Computed values

Formula; Space group; System; Method; Remark; Result
ordered AlP0.75As0.25; I-42m; -; DFT (LDA); -; "v_t (polycrystal) 4.136 km s⁻¹; Debye temperature Θ_D from the average sound velocity 499.9 K"
TaMoSe3Te; -; atomically thin sheet; DFT (LDA); doubtful; workfunction 5.66 eV
CaSc2HfO6; P4/mmm; -; HSEsol; -; calculated min. direct gap 2.978 eV
Sr2ZrPbO6; P4/mmm; in the Ba2ZrPbO6 lattice; PET-OMat-S (machine-learned potential); without LO-TO splitting; top zone-centre optical mode 689 1/cm
Li8TiO6; P6_3cm; -; DFT-PBEsol; -; calculated band-gap energy 4.10 eV
double perovskite Cs2AgAsCl6; -; -; SCAN; -; calculated band-gap energy 1.52 eV
Hf2ZrC2N; P3m1; +1.2% biaxial strain in the (0001) plane; DFT-PBE; -; calculated band-gap energy 0.00 eV
MoSnSe4; P-6m2; -; rev-vdW-DF2; -; "mass density 6.393 g/cm3; mean nearest-neighbour distance 2.658 Å; unit-cell parameter a 3.521 Å; length of lattice vector c 12.84 Å; avg. NN distance at the Sn site (6 neighbors) 2.726 Å"
ordered HgSe0.5Te0.5; P3m1; -; MACE-MPA-0 (machine-learned potential); without LO-TO splitting; top zone-centre optical mode 137 1/cm
Bi2RuFeO6; Cm; -; DFT-PBE; -; total magnetic moment per atom 0.58 μB per atom
YLuSi2O7; C2; -; DFT-r2SCAN; -; cell volume per atom 12.8 Å³ per atom
AgCoO2; R-3m; +3% shear deformation between [0001] and [11-20]; PET-OMat-S+D3(BJ) (machine-learned potential); -; "strain energy E_s 0.520 meV/atom; shear component of the stress tensor 0.623 GPa"